DFT results

monoclinic mercury aluminum fluoride (HgAlF<sub>5</sub>) (C2/c) by r2SCAN → crystal density 5.83 g/cm³, signed distance to the hull of all other phases (positive above) 42 meV per atom, cohesive energy 4.07 eV/atom
monoclinic lead tantalum fluoride (PbTaF<sub>7</sub>) (C2/c) by r2SCAN → crystal density 5.51 g/cm³, cohesive energy 5.08 eV/atom
monoclinic rhodium iridium germanide (Rh<sub>6</sub>Ir<sub>4</sub>Ge) (C2/m) by r2SCAN → crystal density 15.79 g/cm³, signed distance to the hull of all other phases (positive above) 81 meV per atom, cohesive energy 5.98 eV/atom, D(E<sub>F</sub>) 1.02 per eV per atom
hexagonal yttrium cobalt iodide (Y<sub>2</sub>Co<sub>2</sub>I) (P-6m2) by r2SCAN → crystal density 5.97 g/cm³, cohesive energy 4.38 eV/atom, D(E<sub>F</sub>) 0.369 per eV per atom
monoclinic NaGe<sub>2</sub>N<sub>3</sub> (Cc) by r2SCAN → crystal density 4.82 g/cm³, signed distance to the hull of all other phases (positive above) 122 meV per atom, cohesive energy 4.09 eV/atom
B2 TmMg (Pm-3m) by r2SCAN → crystal density 6.11 g/cm³, D(E<sub>F</sub>) 1.12 per eV per atom
SrY4S5 (I4/mmm) by r2SCAN → crystal density 4.53 g/cm³, signed distance to the hull of all other phases (positive above) 46 meV per atom, cohesive energy 5.56 eV/atom, D(E<sub>F</sub>) 0.42 per eV per atom
tetragonal lead lanthanum fluoride (Pb<sub>2</sub>LaF<sub>7</sub>) (I4/m), spin polarization neglected by r2SCAN → crystal density 7.33 g/cm³
cubic platinum silicide (PtSi<sub>53</sub>) (F-43m) by r2SCAN → crystal density 2.57 g/cm³, signed distance to the hull of all other phases (positive above) 28 meV per atom, cohesive energy 4.68 eV/atom, D(E<sub>F</sub>) 0.06 per eV per atom
PrGaGe (I41md) by r2SCAN → crystal density 6.98 g/cm³, signed distance to the hull of all other phases (positive above) -9 meV per atom, D(E<sub>F</sub>) 0.25 per eV per atom
cubic IrSbTe (P2<sub>1</sub>3) by r²SCAN+D4 → crystal density 11.06 g/cm³, signed distance to the hull of all other phases (positive above) -99 meV per atom [measured: density = 11.2 g/cm³ (pyrite type, 298 K, ordered, X-ray density)]
orthorhombic gadolinium iridium antimonide (GdIrSb) (Pnma) by r2SCAN → crystal density 12.09 g/cm³, signed distance to the hull of all other phases (positive above) -11 meV per atom, cohesive energy 5.53 eV/atom, D(E<sub>F</sub>) 0.41 per eV per atom